First-principles data

With PBEsol ΔSCF on HSE06 geometries, we obtain for a Ga atom (bonded to 5 O at 1.80 to 2.19 Å; 4.1 Å from the defect's centre; 0.9 Å into the amorphous InGaZnO4 from the interface) at C on O's site with added H (charge +7; 4.5 Å into the amorphous InGaZnO4 from the interface) in a stack of amorphous SiO2 on amorphous InGaZnO4 (remark: atoms' shifts narrowly missed their lab check; one small model of the interface; includes a wider rearrangement of the stack; an unsure alignment; atoms move off their sites) a Ga 2p core-level shift relative to the same atom in the defect-free structure of 1.28 eV, a Ga 2p chemical shift due to initial-state effects, relative to the same atom in the defect-free system of 1.15 eV and a Ga 2p ΔBE, final-state part (with defect minus without, same atom) of 0.13 eV.
Calculations on gaseous RuI(CO)3 (name: tricarbonyliodoruthenium) with binary-encounter-Bethe (BEB) theory on Hartree-Fock orbitals with an ωB97M-V threshold (remark: not checked against measurements) yield a total electron-impact ionization cross section at 10 eV of 0.734 Å².
Calculations on Ta incorporated on the Zr sublattice paired with Sc incorporated on the Zr sublattice in baddeleyite (ZrO₂) (charge -1, spin 1/2, about C1 symmetry, nucleus: Zr with 7 O at 2.06 to 2.26 Å, 3.47 Å from the atom with the most spin) with DD-PBE0 on HSE06 geometries yield a spin density integrated over the atom's Voronoi cell of 0.015 electrons.
With HSE06 hybrid DFT, we obtain for N incorporated on the O sublattice paired with F incorporated on the O sublattice in sapphire (Al₂O₃) (charge +1, spin 1/2, about C1 symmetry, nucleus: F with 3 Al at 1.89 to 2.16 Å, part of the defect, 2.66 Å from the atom with the most spin) (remark: in a test radical the isotropic part was over 25% off the all-electron value) a smallest-magnitude principal value of the ¹⁹F hyperfine tensor of -6.48 MHz, a principal fluorine-19 hyperfine coupling of intermediate magnitude of -15.1 MHz, a largest-magnitude ¹⁹F HFC tensor principal component of -15.3 MHz and a core-polarisation correction to a_iso(¹⁹F) of 0.23 MHz.
With r2SCAN meta-GGA, we obtain for a Ga DB (3 N back-bonds) with Zn on the Ga site, SiO₂ on polar GaN, near-interface (0.6 Å into the GaN from interface 1, the Ga face, (0001), of GaN against SiO2) (remark: one site in one model; not checked against measurements) a passivation reaction energy (negative if exothermic) exchanging atoms with hcp Zn and α-Ga (Fermi level at mid-gap of GaN) of 0.52 eV.
With LAK with a full core hole on r2SCAN geometries, we obtain for an O atom (neighbours Ga at 1.86 Å (which has 5 O), Zn at 1.93 Å (4 O), Zn at 1.95 Å (5 O); 3.22 Å from the defect) at an O vacancy (charge +2; the missing O was bonded to 1 Ga and 3 Zn; nearest metals Ga at 2.5 Å, Zn at 2.6 Å, Zn at 2.7 Å, Zn at 2.8 Å and Ga at 3.6 Å) in non-crystalline Ga-Zn oxide of metal composition Ga:Zn = 1:1 (1 eV broadening, energy scale calibrated to ZnO's measured peak) (remark: not checked against measurements; a learned potential made the glass; includes a lasting rearrangement of the glass) an O K-edge absorption cross section at the 1st of 3 peaks of 1.10 Mb, an O K-edge absorption cross section at the 2nd of 3 peaks of 0.90 Mb and an O K-edge XANES peak cross-section (peak 3 of 3) of 0.47 Mb.
With DD-PBE0 on HSE06 geometries, we obtain for Hg incorporated on the Si sublattice in zinc-blende Si₀.₅Ge₀.₅ (space group No. 216) (an ordered alloy, charge +1, spin 3/2, about Td symmetry, nucleus: Si with 4 Ge at 2.40 Å, 7.87 Å from the atom with the most spin, mean of 12 alike) (remark: the ground state is unsure; probably depends on the cell's size; sensitive to the k-mesh) a spin density integrated over the atom's Voronoi cell of 0.017 electrons.
With LAK on r2SCAN geometries, we obtain for an O atom (bonded to 3 In and 1 Ga at 2.13 to 2.28 Å) in amorphous In-Ga oxide (In:Ga = 2:1) (defect-free, quenched sample 6) (remark: such values missed their lab check; a learned potential made the glass) a ¹⁷O QCC (C_Q) of 1.57 MHz.